First-principles data

At the MACE-MPA-0+D3(BJ) (machine-learned potential) level, a neutral O interstitial in In3GaTe4 (P3m1) (32-atom cell, from the pure elements) shows a defect formation energy of -1.2 eV.
At the r2SCAN level, a sheet of AlBN2 (remark: doubtful: the cell and its end members may not have kept one structure) shows an energy of mixing from BN and AlN as such sheets of 299.0 meV/atom.